| Crystal | Space group | System | Method | Remark | Relaxation energy in charge state +4, from the equilibrium geometry of charge state +3 [eV] | Huang–Rhys factor S for relaxation in charge state +4 from the geometry of charge state +3 | Effective phonon energy at charge +4, +4/+3 configuration coordinate [meV] | Relaxation energy in charge state +3, from the equilibrium geometry of charge state +4 [eV] | Huang–Rhys factor S for relaxation in charge state +3 from the geometry of charge state +4 | Effective phonon energy at charge +3, +4/+3 configuration coordinate [meV] |
|---|---|---|---|---|---|---|---|---|---|---|
| monoclinic HfO2 | #14 | carbon-for-oxygen substitution, on the O site with 3 Hf neighbours at a mean 2.08 Å, net spin 0 μB at charge +4 and 1 μB at charge +3, in a metastable form at charge +4 | DD-r2SCAN | it has rearranged away from the named sites; such values missed their lab check | 1.43 | 38 | 33 | 1.42 | 38 | 33 |